orthorhombic AlMo in #65 was studied in DFT-PBE, where its energy of formation equals -0.1 eV/atom.